Relaxed structures from a DFT study of interstitial H near the interface of orthorhombic HfO2(100) on amorphous Al2O3

They can include metastable forms and reference structures, such as a clean host or a free molecule. Learned potentials proposed many of the starting structures, and made any amorphous part.

A periodic cell (Al108Hf100O362), relaxed in HSE06:
570
Lattice="11.312 11.2991 0 -11.2096 11.2991 0 0 0 24.4026" pbc="T T T"
O -4.12 15.251 0.039
O 7.141 15.251 0.039
O -7.652 8.152 0.11
O 3.608 8.152 0.11
O -3.778 8.676 0.114
O 7.483 8.676 0.114
O -6.772 10.738 0.09
O 4.489 10.738 0.09
O -5.028 12.891 0.091
O 6.233 12.891 0.091
O 1.381 3.401 0.159
O -2.671 6.098 0.161
O 1.432 14.7 0.159
O -6.531 15.775 0.235
O 4.73 15.775 0.235
O -2.62 17.397 0.161
O -1.215 10.05 0.371
O 10.046 10.05 0.371
O -0.171 6.462 0.527
O -9.445 10.958 0.526
O 1.815 10.958 0.526
O -2.254 13.483 0.496
O 9.006 13.483 0.496
O -0.12 17.761 0.527
Hf -4.862 11.064 0.936
Hf 6.399 11.064 0.936
Hf -2.431 4.24 1.136
Hf 4.133 6.369 1.052
Hf -9.308 12.958 1.119
Hf 1.952 12.958 1.119
Hf -2.38 15.539 1.136
Hf 4.184 17.668 1.052
Hf -0.202 8.33 1.213
Hf -0.15 19.629 1.213
Hf 1.068 5.066 1.413
Hf 1.119 16.365 1.413
Hf -3.735 7.195 1.498
Hf -8.016 9.697 1.457
Hf 3.245 9.697 1.457
Hf -1.368 11.922 1.546
Hf 9.893 11.922 1.546
Hf -5.689 14.329 1.459
Hf 5.572 14.329 1.459
Hf -3.684 18.495 1.498
O -7.445 13.105 1.817
O 3.816 13.105 1.817
O -3.115 10.906 1.966
O 8.146 10.906 1.966
O -0.66 4.034 2.077
O 1.54 8.559 2.07
O -0.609 15.333 2.077
O 1.591 19.858 2.07
O -5.355 6.16 2.225
O 5.906 6.16 2.225
O -1.832 7.906 2.406
O -1.781 19.205 2.406
O 0.433 1.15 2.483
O 2.803 5.631 2.515
O -6.172 10.18 2.454
O 5.089 10.18 2.454
O 0.484 12.449 2.483
O -3.914 14.706 2.549
O 7.347 14.706 2.549
O 2.854 16.93 2.515
O -7.403 7.968 2.716
O 3.858 7.968 2.716
O -5.162 12.507 2.682
O 6.099 12.507 2.682
O 1.631 3.388 2.764
O -2.92 5.649 2.778
O -0.71 10.235 2.837
O 1.682 14.687 2.764
O -2.868 16.949 2.778
O -0.659 21.534 2.837
O 0.402 6.36 3.121
O -4.167 8.512 3.112
O 7.094 8.512 3.112
O -8.6 10.883 3.132
O 2.66 10.883 3.132
O 0.454 17.659 3.121
O -1.832 13.058 3.218
O 9.429 13.058 3.218
O -6.327 15.228 3.225
O 4.934 15.228 3.225
Hf -2.478 9.622 3.684
Hf 8.783 9.622 3.684
Hf -6.871 11.932 3.705
Hf 4.39 11.932 3.705
Hf -0.147 2.883 3.761
Hf -4.681 5.108 3.843
Hf 2.119 7.398 3.77
Hf -0.096 14.182 3.761
Hf -4.63 16.407 3.843
Hf 2.17 18.697 3.77
Hf 3.067 4.069 4.105
Hf -1.407 6.338 4.067
Hf -5.943 8.614 4.08
Hf 5.318 8.614 4.08
Hf -10.446 10.851 4.094
Hf 0.815 10.851 4.094
Hf -3.674 13.129 4.067
Hf 7.586 13.129 4.067
Hf 3.118 15.368 4.105
Hf -1.356 17.638 4.067
O 0.955 8.815 4.649
O -3.558 11.063 4.626
O 7.703 11.063 4.626
O -8.036 13.306 4.625
O 3.225 13.306 4.625
O 1.006 20.114 4.649
O -1.29 4.31 4.665
O -5.824 6.577 4.698
O 5.437 6.577 4.698
O -1.239 15.609 4.665
O 0.159 1.289 5.114
O 2.414 5.815 5.117
O -2.072 8.081 5.072
O -6.578 10.36 5.103
O 4.683 10.361 5.103
O 0.21 12.588 5.114
O 2.465 17.114 5.117
O -2.021 19.38 5.072
O -4.294 14.83 5.173
O 6.967 14.83 5.173
O -5.425 12.593 5.344
O 5.835 12.593 5.344
O 1.309 3.538 5.382
O -3.195 5.809 5.357
O -7.711 8.091 5.356
O 3.55 8.091 5.356
O -0.924 10.333 5.406
O 10.336 10.333 5.406
O 1.36 14.837 5.382
O -3.143 17.108 5.357
O -0.187 6.549 5.816
O -4.67 8.824 5.807
O 6.591 8.824 5.807
O -9.18 11.05 5.835
O 2.081 11.05 5.835
O -2.41 13.322 5.825
O 8.851 13.322 5.825
O -6.89 15.581 5.843
O 4.371 15.581 5.843
O -0.136 17.848 5.816
Hf -2.55 4.069 6.391
Hf 4.212 6.338 6.387
Hf -0.296 8.598 6.377
Hf -4.774 10.858 6.368
Hf 6.486 10.858 6.368
Hf -9.265 13.082 6.382
Hf 1.996 13.082 6.382
Hf -2.498 15.368 6.391
Hf 4.263 17.637 6.387
Hf -0.244 19.897 6.377
Hf 0.961 5.121 6.714
Hf -3.526 7.389 6.701
Hf -8.01 9.655 6.728
Hf 3.251 9.655 6.728
Hf -1.269 11.91 6.709
Hf 9.992 11.91 6.709
Hf -5.736 14.157 6.732
Hf 5.525 14.157 6.732
Hf 1.012 16.42 6.714
Hf -3.475 18.688 6.701
O -0.726 3.961 7.295
O -5.208 6.23 7.25
O 6.053 6.23 7.25
O 1.528 8.542 7.289
O -2.976 10.77 7.3
O 8.285 10.77 7.3
O -7.443 12.997 7.291
O 3.818 12.997 7.291
O -0.675 15.26 7.295
O 1.58 19.841 7.289
O 0.466 1.113 7.717
O 2.733 5.644 7.697
O -1.759 7.924 7.744
O 0.518 12.412 7.717
O -3.965 14.7 7.749
O 7.296 14.7 7.749
O 2.785 16.943 7.697
O -1.708 19.223 7.744
O -6.215 10.165 7.776
O 5.045 10.165 7.776
O 1.612 3.372 8.025
O -2.839 5.644 7.961
O -7.368 7.916 7.971
O 3.893 7.916 7.971
O -0.642 10.157 7.999
O -5.082 12.438 8.005
O 6.179 12.438 8.005
O 1.663 14.671 8.025
O -2.788 16.943 7.961
O -0.591 21.456 7.999
O 0.394 6.257 8.448
O 0.445 17.556 8.448
O -4.099 8.473 8.451
O 7.162 8.473 8.451
O -8.562 10.752 8.494
O 2.698 10.752 8.494
O -1.831 13.047 8.476
O 9.43 13.047 8.476
O -6.312 15.255 8.481
O 4.949 15.255 8.481
Hf -0.189 2.844 9.019
Hf -4.654 5.128 8.988
Hf 2.122 7.352 8.981
Hf -2.431 9.669 9.047
Hf 8.829 9.669 9.047
Hf -6.831 11.868 9.021
Hf 4.43 11.868 9.021
Hf -0.138 14.143 9.019
Hf -4.603 16.427 8.988
Hf 2.173 18.651 8.981
Hf 3.094 3.99 9.348
Hf -1.411 6.358 9.335
Hf -10.428 10.764 9.283
Hf 0.832 10.764 9.283
Hf 3.146 15.289 9.348
Hf -1.36 17.657 9.335
Hf -5.888 8.535 9.384
Hf 5.373 8.535 9.384
Hf -3.632 13.131 9.403
Hf 7.628 13.131 9.403
O -5.909 6.495 9.816
O 5.352 6.495 9.816
O 0.94 8.758 9.907
O -8.021 13.248 9.918
O 3.24 13.248 9.918
O 0.991 20.057 9.907
O -1.231 4.332 9.982
O -3.569 11.107 9.957
O 7.692 11.107 9.957
O -1.179 15.631 9.982
O 2.44 5.717 10.222
O 2.492 17.016 10.222
O 0.196 1.191 10.28
O 0.247 12.49 10.28
O -4.228 14.871 10.337
O 7.033 14.871 10.337
O -1.996 8.087 10.393
O -1.945 19.386 10.393
O -3.23 5.853 10.515
O -6.533 10.299 10.483
O 4.728 10.299 10.483
O -3.179 17.152 10.515
O -7.747 8.03 10.63
O 3.514 8.03 10.63
O -0.986 10.383 10.597
O 10.275 10.383 10.597
O 1.305 3.462 10.691
O -5.491 12.628 10.68
O 5.77 12.628 10.68
O 1.356 14.761 10.691
O -4.527 8.849 11
O 6.734 8.849 11
O -0.194 6.583 11.173
O -9.164 10.881 11.175
O 2.097 10.881 11.175
O -2.364 13.316 11.151
O 8.897 13.316 11.151
O -6.875 15.524 11.21
O 4.386 15.524 11.21
O -0.142 17.882 11.173
Hf -9.338 12.856 11.491
Hf 1.923 12.856 11.491
Hf -2.668 4.137 11.625
Hf 4.084 6.258 11.6
Hf -0.246 8.707 11.622
Hf -2.617 15.436 11.625
Hf 4.135 17.557 11.6
Hf -0.195 20.007 11.622
Hf -4.769 10.812 11.674
Hf 6.492 10.812 11.674
Hf 0.797 5.027 11.878
Hf -3.42 7.38 11.938
Hf 0.848 16.327 11.878
Hf -3.369 18.679 11.938
Hf -7.882 9.508 12.088
Hf 3.378 9.508 12.088
Hf -1.238 11.905 12.143
Hf 10.023 11.905 12.143
Hf -5.889 14.027 12.184
Hf 5.371 14.027 12.184
O -5.379 6.784 12.329
O 5.882 6.784 12.329
O -0.858 4.088 12.635
O -0.806 15.387 12.635
O 2.359 5.897 12.708
O -2.867 10.63 12.668
O 8.394 10.63 12.668
O -7.809 13.259 12.725
O 3.452 13.259 12.725
O 2.41 17.196 12.708
O 1.492 8.498 12.761
O 1.543 19.797 12.761
O 0.4 1.623 12.9
O 0.451 12.922 12.9
O -4.121 14.678 12.94
O 7.14 14.678 12.94
O -2.959 5.679 13.07
O -1.618 8.053 13.095
O -0.202 10.304 13.081
O -2.908 16.978 13.07
O -1.567 19.352 13.095
O -0.151 21.603 13.081
O -6.069 9.777 13.157
O 5.192 9.777 13.157
O -5.114 12.221 13.173
O 6.146 12.221 13.173
O -7.458 7.685 13.393
O 3.803 7.685 13.393
O -3.898 8.212 13.813
O 7.363 8.212 13.813
O -1.863 1.937 13.889
Al -0.331 2.952 13.922
O 1.364 3.855 13.874
Al -5.654 7.756 13.87
Al 5.607 7.756 13.87
O -8.407 10.405 13.871
O 2.854 10.405 13.871
O -1.812 13.236 13.889
Al -0.28 14.251 13.922
O 1.415 15.154 13.874
Al 2.102 7.134 14.016
Al -2.616 9.471 14.045
Al 8.644 9.471 14.045
Al 2.154 18.433 14.016
O -6.804 15.067 14.109
O 4.457 15.067 14.109
Al 2.881 2.877 14.154
Al 1.186 9.879 14.165
Al 2.933 14.176 14.154
Al 1.237 21.178 14.165
Al -3.314 14.009 14.334
Al 7.947 14.009 14.334
O 0.316 6.339 14.429
O 0.367 17.638 14.429
Al -3.599 5.714 14.713
Al -1.118 7.326 14.704
Al -3.548 17.013 14.713
Al -1.067 18.625 14.704
O -5.35 6.052 14.78
O 5.911 6.052 14.78
Al -4.838 11.63 14.799
Al 6.423 11.63 14.799
Al -7.065 9.915 14.976
Al 4.195 9.915 14.976
Al 4.461 5.137 15.177
O -3.508 10.514 15.229
O 7.753 10.514 15.229
Al 4.512 16.436 15.177
O 2.751 5.79 15.329
O 1.575 8.393 15.262
O 2.802 17.089 15.329
O 1.627 19.692 15.262
O -3.191 4.118 15.394
Al 0.971 4.937 15.374
O -1.262 9.018 15.367
O -3.139 15.417 15.394
Al 1.022 16.236 15.374
O -1.211 20.317 15.367
O -6.021 8.489 15.462
O 5.24 8.489 15.462
O -4.247 13.108 15.468
O 7.014 13.108 15.468
O -8.883 13.403 15.53
O 2.378 13.403 15.53
O -0.488 3.841 15.563
O -10.495 10.943 15.604
O 0.766 10.943 15.604
O -0.437 15.14 15.563
O -2.366 6.572 15.707
O -2.315 17.871 15.707
O -6.215 11.286 15.774
O 5.045 11.286 15.774
O -8.042 9.915 16.496
O 3.219 9.915 16.496
Al -9.56 12.199 16.487
Al 1.701 12.199 16.487
Al -1.917 3.968 16.636
Al -0.29 9.928 16.557
Al -1.866 15.267 16.636
Al -0.239 21.227 16.557
O 4.425 4.861 16.93
Al 2.203 8.612 16.919
Al -3.087 10.264 16.924
Al 8.174 10.264 16.924
O 4.476 16.16 16.93
Al 2.254 19.911 16.919
Al -5.172 8.112 16.968
Al 6.089 8.112 16.968
O 1.156 5.218 17.196
Al -3.914 13.283 17.16
Al 7.347 13.283 17.16
O 1.208 16.517 17.196
O -2.218 2.314 17.261
O -3.438 8.593 17.292
O 7.823 8.593 17.292
O -2.167 13.613 17.261
O -4.639 6.432 17.408
O -1.489 10.854 17.419
O 9.771 10.854 17.419
O -4.587 17.731 17.408
Al 2.909 5.644 17.45
Al -6.932 10.967 17.461
Al 4.329 10.967 17.461
Al 2.96 16.943 17.45
Al -2.735 6.856 17.633
Al -2.684 18.155 17.633
O 0.463 1.379 17.731
O 3.087 7.363 17.742
O -3.948 11.593 17.727
O 7.313 11.593 17.727
O 0.514 12.678 17.731
O 3.138 18.662 17.742
O 0.718 9.146 17.784
O -8.423 11.953 17.832
O 2.837 11.953 17.832
O 0.769 20.445 17.784
O -5.936 9.388 17.893
O 5.325 9.388 17.893
O -4.792 14.504 17.894
O 6.469 14.504 17.894
Al -5.298 16.14 17.893
Al 5.963 16.14 17.893
O -2.296 5.062 17.966
O -2.245 16.361 17.966
O -0.977 7.143 18.23
Al -1.147 12.485 18.2
Al 10.114 12.485 18.2
O -0.926 18.442 18.23
Al 0.208 5.842 18.566
Al 0.259 17.141 18.566
O -6.178 11.577 18.995
O 5.083 11.577 18.995
Al -9.574 12.395 19.146
Al 1.687 12.395 19.146
O 3.093 5.339 19.273
Al 0.04 8.322 19.279
O 3.144 16.638 19.273
Al 0.092 19.621 19.279
Al -4.341 11.408 19.442
Al 6.919 11.408 19.442
O 1.208 6.988 19.461
O 1.259 18.287 19.461
Al -6.283 9.215 19.581
Al 4.978 9.215 19.581
O 1.661 2.849 19.719
O -3.313 6.79 19.707
Al 3.045 7.232 19.73
O 1.712 14.148 19.719
O -5.387 16.234 19.656
O 5.874 16.234 19.656
O -3.262 18.089 19.707
Al 3.096 18.531 19.73
O -1.116 2.115 19.754
O -0.456 4.736 19.763
O -6.293 7.474 19.845
O 4.968 7.474 19.845
O -8.059 9.185 19.813
O 3.202 9.185 19.813
O -1.064 13.414 19.754
O -0.405 16.035 19.763
Al -2.262 5.134 19.94
Al -2.21 16.433 19.94
O -10.736 11.153 19.952
O 0.525 11.153 19.952
O -2.474 11.48 19.992
O 8.786 11.48 19.992
O -1.475 8.878 20.122
O -1.424 20.177 20.122
Al 3.035 3.881 20.22
Al 3.086 15.18 20.22
O -3.183 3.698 20.301
Al -4.986 6.451 20.326
Al 6.275 6.451 20.326
O -4.859 9.981 20.338
O 6.402 9.981 20.338
O -4.442 12.925 20.349
O 6.819 12.925 20.349
O -6.786 14.13 20.303
O 4.475 14.13 20.303
O -3.132 14.997 20.301
Al 0.075 3.201 20.392
Al -6.786 12.381 20.426
Al 4.475 12.381 20.426
Al 0.126 14.5 20.392
Al -4.971 14.675 20.447
Al 6.29 14.675 20.447
O -8.468 11.863 20.495
O 2.793 11.863 20.495
Al -1.051 10.561 20.643
Al 10.21 10.561 20.643
Al -2.654 13.275 20.619
Al 8.607 13.275 20.619
Al -9.216 10.218 20.727
Al 2.045 10.218 20.727
O 0.816 8.921 20.956
O 0.867 20.22 20.956
Al -2.395 7.678 21.128
Al -2.344 18.977 21.128
O -1.983 5.98 21.557
O -1.932 17.28 21.557
O 3.02 7.16 21.785
O 3.072 18.459 21.785
O 2.505 4.288 21.915
O -6.229 11.608 21.949
O 5.032 11.608 21.949
O 2.556 15.587 21.915
O -3.549 8.696 22.029
O 7.711 8.696 22.029
O 0.208 2.757 22.1
O -4.876 6.247 22.062
Al -4.958 10.267 22.088
Al 6.302 10.267 22.088
O 0.259 14.056 22.1
O -4.824 17.546 22.062
O -5.025 14.816 22.263
O 6.235 14.816 22.263
O 0.464 6.336 22.433
Al 0.274 8.091 22.391
O -8.497 10.077 22.403
O 2.763 10.077 22.403
O -1.004 10.548 22.394
O 10.257 10.548 22.394
O -2.515 13.363 22.389
O 8.746 13.363 22.389
O 0.515 17.635 22.433
Al 0.325 19.39 22.391
O -5.99 8.873 22.536
O 5.271 8.873 22.536
Al 2.124 5.891 22.631
Al 2.175 17.19 22.631
Al -7.688 8.532 22.787
Al 3.573 8.532 22.787
Al 1.78 2.981 22.895
O -1.434 7.973 22.887
Al 1.831 14.28 22.895
O -1.383 19.272 22.887
Al -4.702 7.764 23.098
Al 6.559 7.764 23.098
Al -7.578 11.449 23.097
Al 3.683 11.449 23.097
Al -1.243 5.994 23.283
Al -1.192 17.293 23.283
Al -1.119 2.473 23.404
Al -2.45 9.561 23.387
Al 8.811 9.561 23.387
O -3.861 10.846 23.38
O 7.4 10.846 23.38
O -8.487 12.908 23.393
O 2.774 12.908 23.393
Al -3.969 13.79 23.359
Al -1.068 13.772 23.404
Al 7.292 13.79 23.359
Al -5.186 16.272 23.388
Al 6.075 16.272 23.388
O -1.26 4.222 23.771
O 0.816 8.912 23.817
Al 0.261 10.654 23.792
O -1.208 15.521 23.771
O 0.868 20.212 23.817
Al 0.312 21.953 23.792
O -0.147 1.109 24.214
O -0.096 12.408 24.214
O -5.369 6.668 24.317
O 5.892 6.668 24.317
O 2.424 5.822 24.356
O 2.475 17.121 24.356
